DFT results

C on an interstitial site of the asymmetric 53° grain boundary (12,-10,-2,3)/(-4,-6,10,13) of hcp Ru (site ranked 104 of 123 by stability with a machine-learned interatomic potential (1 = most stable), 0.77 solute atoms/nm²) was studied in DFT (r2SCAN) (remark: not checked against measurements), where its segregation energy E_seg, referenced to the lowest-energy site in bulk Ru (negative means segregation is favorable) equals 0.24 eV.